First-principles data

compound  symmetry  case  functional  remark  result
Si_2Ge≡Ge• dangling bond with added F, near the SiO2/relaxed Si0.75Ge0.25(001) interface  -  within Si0.75Ge0.25, 0.9 Å from interface no. 1  r2SCAN  one site in one model; one charge is only metastable; a lower structure may be missing; the passivant doesn't stay bonded at the defect; the defect moves or rebonds away from this site; the same calculation in HSE06 missed its lab check  trap energy ET − EV for the 0/-1 transition, with respect to the Si0.75Ge0.25 valence band 1.38 eV; trap energy ET − EV for the 0/-2 transition, with respect to the Si0.75Ge0.25 valence band 1.22 eV; trap energy ET − EV for the -1/-2 transition, with respect to the Si0.75Ge0.25 valence band 1.06 eV
bare Mo(110)  -  band of the Si-F stretch of F bonded to Si (one mode per cell) at the reacting site before the step F* + SiF3* → SiF4 (earlier: SiF4 dissociates at its bond to F), 1.1 nm² cell  r2SCAN+rVV10  such values missed their lab check in r2SCAN+rVV10  harmonic frequency 904 cm⁻¹
hydrogenated amorphous silicon carbonitride (SiCN:H) with 21% H (modelled as Si46N32C26H28)  -  reaction Si-N + H2 → Si-H + H-N of one molecule with one Si-N bond, at one 1.84 Å bond picked for a low product, with the attacked Si bonded to 1 N and 3 C, and the leaving N to 3 Si at angles of 84° and 132° to the bond  r2SCAN+rVV10  the glass is a bond-switching model; this glass's gap and easiest reactions may be those of defects  zero-point vibrational energy correction for the pre-reactive complex with respect to the separated molecule and glass 0.04 eV; zero-point energy (ZPE) contribution to the transition state energy, referenced to the isolated molecule and the empty glass 0.10 eV; zero-point contribution to the energy of reaction (referenced to the isolated molecule and pristine glass) 0.28 eV
•Si≡Si3 defect near the HfSiO4/Si(001) interface  -  0.5 Å into the Si from interface 2, the lower (001) face of Si against HfSiO4, total charge 0, reaction: Si• + HCl → Si-Cl + H  HISS + transition-state theory with a kT/h prefactor  one path at one site in one model; a route with other bond changes is lower; the released atom ends up bonded, not free; not checked against measurements  decadic logarithm of the forward rate constant in 1/s, corrected for zero-point energy, at 125 °C 4.4; decadic logarithm of the forward rate constant in 1/s, corrected for zero-point energy, at 400 °C 8.1; log10 of the reverse-reaction rate per second with zero-point vibrational energy correction, 125 °C -14.3; log10 of the reverse-reaction rate per second with zero-point vibrational energy correction, 400 °C -2.9
PbS  Fm-3m  (111) surface, outermost S atom on one side of a stepped slab, thickness 17.3 Å, in-plane cell 8.45 Å × 8.45 Å, cell angle 60°  r2SCAN  may depend on the slab's thickness  net Bader charge -0.97 e; closest S-Pb contact 2.705 Å
O2* splitting into 2 O* on Ru(10-15) precovered with 1.2 dmpd per nm²  -  1.69 nm² cell, dmpd: 2,4-dimethylpentadienyl  optB88-vdW//rev-vdW-DF2  the same calculation in rev-vdW-DF2 missed its lab check on clean surfaces' barriers  Ea,rev (from separately adsorbed products) 3.49 eV
CH2CNCCH* on Co/Si-terminated CoSi2(110)  -  -  rev-vdW-DF2  this method missed its lab check  adsorption energy (negative values indicate binding) -4.13 eV; E_f [CH4(g)/NH3(g)/H2(g) reference] 5.24 eV
aqueous reaction of HCl with SnF3-NHSn(OH)3 (a model cluster for the oxidised surface of tin nitride) that breaks the Sn–N bond  -  3 more waters included explicitly, 1 mol dm⁻³ etchant with its components already associated, metal first takes up the new ligand  LC-ωPBE-D3(BJ)/SMD//B3LYP-D4  this method missed its lab check; includes the metal's uptake of water; the metal may hold too few waters; forms with a further bridge, which can be much lower, were left out  free energy of the pre-reaction complex with respect to the isolated reactants at 25 °C -158.1 kJ mol⁻¹; activation free energy from the separated reactants to the first transition state (Sn–Cl bond formation) at 25 °C -119.6 kJ mol⁻¹; G(intermediate) − G(separated reactants) at 25 °C (bond intact, new non-aqua ligand on the metal) -209.6 kJ mol⁻¹; G_rel of the product complex (25 °C, reference: infinitely separated reactants) -212.8 kJ mol⁻¹
(V_S + F) complex near the h-BN/monolayer-MoS2 interface  -  1.5 Å from interface 1, on the MoS2 monolayer side  HISS  one site in one model; the defect moves or rebonds away from this site; includes a wider rearrangement of the stack; not checked against measurements  passivation reaction energy (exothermic negative), exchanging atoms with F2 gas molecules, Fermi level at mid-gap of monolayer MoS2 -3.82 eV; passivation reaction energy (negative if exothermic) from HF, releasing 1/2 H2 (Fermi level at mid-gap of monolayer MoS2) -0.78 eV
GaN  -  Ni_Ga defect, defect charge -1, spin moment 2 μB, concentration 1·10²⁰ cm⁻³, RTA solution at T = 300 K, neglecting scattering by free electrons and holes  r2SCAN + T-matrix and Boltzmann transport  this method missed its lab check on dopants that give free carriers; the defect's scattering is probably a little low; leaves out scattering by the defect's spin or reorientation  frequency below which phonons carry 50% of the heat 2.6 THz; MFP at the 50% point of the phonon thermal conductivity accumulation function 290 nm
defect complex of an oxygen vacancy and an added hydrogen atom near the a-La2O3/a-SiO2 heterointerface  -  in the amorphous La2O3, 0.5 Å away from interface 1  HISS  one site in one model; a metastable level in HSE06; the passivant doesn't stay bonded at the defect; a nearby site is lower; a lower state of another sort isn't counted; includes a wider rearrangement of the stack; an unsure charge correction; the same calculation in HSE06 missed its lab check  (+3/+2) charge transition level above the VBM of amorphous La2O3 2.12 eV
gaseous SeF6  -  name: selenium hexafluoride  binary-encounter-Bethe (BEB) theory on G0W0 levels//ωB97X-D3(BJ)  not checked against measurements  peak position of the electron-impact ionization cross section 120 eV
amorphous HfO2 surface at a coverage of 6.7 F atoms per nm²  -  surface Hf atom (bonded to 6 O, and to Cl of the adsorbate; 3.9 Å below the adsorbate-free surface's top heavy atom) beside intact adsorbed TiCl4, adsorbate coverage of 0.84 per nm²  r2SCAN ΔSCF on r2SCAN+rVV10 geometries  its lab check passed, but had no case like this; one small patch, and a learned potential made the glass; the surface is metastable, as it has a lower form; its calibration, in a metal, may not carry over; a bond of the surface opens; less sure for a transition metal in a compound  BE(Hf 4f7/2) relative to E_vac of the surface prior to adsorption (single-line experimental calibration) 22.43 eV
Si2CN4  Aea2  Pt_i defect, optimal growth conditions for doping, Pt at 0 eV on a chemical-potential scale where the pure element is 0  r2SCAN with HSE06 band edges  a lower state may be missing; not checked against measurements  energy of formation for net charge +1 with the electron chemical potential at the VBM 1.50 eV; energy of formation for net charge 0 with the electron chemical potential at the VBM 3.15 eV; energy of formation for net charge -1 with the electron chemical potential at the VBM 6.78 eV; energy of formation for net charge -2 with the electron chemical potential at the VBM 10.38 eV; formation energy with the Fermi level at midgap 3.15 eV
zinc-blende GaP  F-43m  Pt on Ga's site  HSE06  -  d_min(Pt–P), q = +1 2.29 Å; off-center displacement of Pt (charge state +1) 0.19 Å; d_min(Pt–P), q = 0 2.31 Å; off-center displacement of Pt (charge state 0) 0.15 Å; d_min(Pt–P), q = -1 2.30 Å; off-center displacement of Pt (charge state -1) 0.18 Å
amorphous oxide with a metal composition of In:Ga:Zn = 2:1:2  -  Ga atom (bonded to 4 O; 3.26 Å from the defect) at an O vacancy holding one H (charge -1; as H on metal; the missing O was bonded to 3 In and 1 Zn; nearest metals In at 1.8 Å, In at 2.2 Å, Zn at 2.2 Å, In at 2.3 Å and Zn at 3.7 Å)  LAK on r2SCAN geometries  such values missed their lab check; a learned potential made the glass; it may ionize in a larger cell; metals trap two of the electrons, and in HSE06 such forms are almost never as stable as charge +1  ⁷¹Ga quadrupolar coupling constant C_Q 12.9 MHz
HfB2  P6/mmm  Zr migration by the vacancy mechanism, on Hf's site, paired with a vacancy of Hf  PBEsol on r2SCAN geometries  not checked against measurements; activation energies built on it missed their lab check  migration barrier within the (001) plane 6.73 eV; upper bound on the migration barrier for three-dimensional diffusion 9.27 eV; highest saddle-point energy for solute jumps, relative to the most stable solute–vacancy pair 6.67 eV
product-side complex on the gas-phase silylation pathway from InF3 + SiH2Cl2 to In(SiHCl2)F2 + HF  -  spin singlet  ωB97X-D3(BJ)  -  length of the In–F bond that is cleaved in the reaction 2.34 Å; In–F Mayer BO (bond cleaved in the reaction) 0.28; length of the H–Si bond that is cleaved in the reaction 4.14 Å; H–Si Mayer BO (bond cleaved in the reaction) 0.00; In–Si separation for the bond created by the reaction 2.51 Å; bond order (Mayer) of the In–Si bond formed on going from reactants to products 0.90
Si  Fd-3m  Al on Si's site at the 90° Shockley partial, Burgers vector 1/6⟨112⟩, line along ⟨110⟩, glide plane (111), core structure: glide set, with the single-period reconstruction, one defect per 15.4 Å of line  dielectric-dependent r2SCAN hybrid on r2SCAN geometries  the same calculation in r2SCAN missed its lab check  defect–dislocation binding energy for q = -1, positive for attraction 0.48 eV
decomposition of surface-bound SiI2OH to surface-bound SiI2 and OH on silicon-terminated Mo5Si3(110)  -  -  harmonic transition-state theory on optB88-vdW//rev-vdW-DF2  the same calculation in rev-vdW-DF2 missed its lab check on barriers  log10(kf/s⁻¹) at 200 °C 7.2; log10(kf/s⁻¹) at 300 °C 8.2; log10(kf/s⁻¹) at 400 °C 8.9; log10 of the backward rate constant in site⁻¹ s⁻¹ at 300 °C and unit coverages 7.2
Mg,Nb-codoped polar orthorhombic HfO2 (Pca2₁) with 3.12% Mg and 6.25% Nb on the cation sites  -  0 GPa, one Hf29Nb2MgO64 quasirandom supercell, spatially uniform +P to −P switching, cross-plane oxygen motion through Pbcm  r2SCAN+rVV10  not checked against measurements  ferroelectric switching barrier 158.4 meV per formula unit; energy of the polarization-reversed state with respect to the starting state, for a fixed dopant arrangement -1.6 meV per formula unit; Psp (half the switching charge along c) 68.4 μC/cm2
GaAs  -  Bi_Ga defect, total spin moment of 0 μB in the +2 charge state and 1 μB in the +1 charge state  HSE06  such energies were too low in their lab check  vertical luminescence energy for conduction-band electron capture, initial defect charge +2 0.88 eV; optical ionization energy (vertical) for electron detrapping from charge +1 1.14 eV; Eem for hole capture at q = +1 (vertical, if radiative) 0.21 eV; E_abs for hole photoemission to the valence band from q = +2 (vertical) 0.46 eV
clean Rh(111)  -  band of the antisymmetric deformation of CH3 bonded to C (the higher in wavenumber of 2 such; 3 modes per cell) at the reacting site after the step ZnEt2 → ZnEt* + Et*, cell covering 1.0 square nanometres  r2SCAN+rVV10  such values missed their lab check in r2SCAN+rVV10; the product may have lower forms  intensity-weighted harmonic frequency ΣI_iω_i/ΣI_i 1471 cm⁻¹; harmonic frequency of the deuterated isotopologue (D replacing H) 1060 cm⁻¹
the reaction Si3H8* → SiH3SiHSiH3* + H* on Si-terminated NbSi2(10-12) precovered with 16.9 Nb per nm²  -  1.53 nm² cell  optB88-vdW//rev-vdW-DF2  the same calculation in rev-vdW-DF2 missed its lab check on clean surfaces' barriers; the surface itself rearranges; the layer rearranges into a lower form than its reference; the layer is metastable; only an estimate, as no saddle converged; a reactant or product has no intact minimum  saddle-point energy with respect to the gaseous reactant -2.39 eV; change in apparent activation energy relative to the clean surface, both measured from the gas phase -1.49 eV
neutral complex [Cu(C6H5O)(H2O)] in water  -  linear, singlet, ligand bound by 1 phenolic O; ligand, in any protonation state: phenolate  B3LYP-D4/C-PCM with no outer waters  -  largest harmonic vibrational wave number ν̃ 3798 cm⁻¹
amorphous HfO2 film on amorphous InGaZnO4  -  O atom (bonded to 1 H at 0.96 Å, 1 In at 2.23 Å and 2 Hf at 2.42 to 2.43 Å; bonded to the added H; 0.6 Å into the amorphous InGaZnO4 from the interface) at interstitial H (charge +1; 1.0 Å into the amorphous InGaZnO4 from the interface) in a stack  HSE06 ΔSCF  atoms' shifts narrowly missed their lab check; one small model of the interface  O 1s binding energy shift with respect to the same atom without the defect 2.46 eV
m-ZrO2  -  Hf_Zr–Nb_Zr pair, q = +1  r2SCAN  -  Q_O (Bader, single atom at r = 4.2 Å from the defect centre) -1.36 e
SiH3CH3 adsorbed on a silicon-terminated TaSi2(10-12) slab precovered with 7.9 bromine atoms per nm²  -  1.53 nm² of surface per periodic cell  RPBE//rev-vdW-DF2  the layer has a lower arrangement that the search missed; may include a further rebuilding of the surface; a rough estimate, and no saddle; the path's top lies elsewhere  adlayer penetration energy, referenced to the gas-phase molecule 2.25 eV
4H-SiC  P63mc  B on Si's site next to Sc on Si's site, 4H polytype, charge -1, spin 1/2, on the hexagonal site of Si and the quasi-cubic site of Si, about Cs symmetry, nucleus: B with 4 C at 1.69 to 1.82 Å, part of the defect, 1.69 Å from the atom with the most spin  HSE06  in a test radical the isotropic part was over 25% off the all-electron value  isotropic hyperfine parameter a for ¹¹B -22.3 MHz; A_dip(¹¹B) (A∥ = A_iso + 2A_dip) 1.59 MHz
gas-phase oxidative addition Rh(C2H4)2(acac) + HF → RhH(C2H4)2(acac)F  -  acac: acetylacetonate  transition-state theory with Eckart tunneling on PBE0-D3(BJ)//ωB97X-D3(BJ)  the same calculation in ωB97M-V missed its lab check on rates; may be far slower at low pressure  log10 of the bimolecular rate constant in cm³/(molecule·s) at 100 °C (high-pressure limit) -34.4; log10 of the bimolecular rate constant in cm³/(molecule·s) at 200 °C (high-pressure limit) -29.8; log10 of the bimolecular rate constant in cm³/(molecule·s) at 300 °C (high-pressure limit) -26.8; log10 of the bimolecular rate constant in cm³/(molecule·s) at 400 °C (high-pressure limit) -24.7
aqueous-phase reaction Ge(C2H4NO2)2(OH)2 + H2O → Ge(C2H4NO2)2(OH)3⁻ + H⁺  -  ligand, in any protonation state: glycinate  ωB97M-V/SMD//B3LYP-D4 with 12 explicit outer waters plus a DLPNO-CCSD(T) correction found without them  the same calculation in ωB97M-V/SMD missed its lab check; the method's mean absolute error on like measurements is 1.9 log units  −log₁₀ Ka (T = 25 °C) 11.6
polar-oriented Al0.25Ga0.75N with Si3N4 overlayers  -  N atom (bonded to 1 H at 1.02 Å and 2 Si at 1.75 to 1.81 Å; 2.7 Å from the defect's centre; 2.2 Å into the amorphous Si3N4 from the interface at the N face (000-1) of Al0.25Ga0.75N) at an N vacancy (charge 0; spin moment 1 μB; 3.7 Å into the amorphous Si3N4 from the interface at the N face (000-1) of Al0.25Ga0.75N) in a stack  HSE06  one small model of the interface; the carrier is trapped on other atoms nearby  N IAO charge (ground state) -0.96 e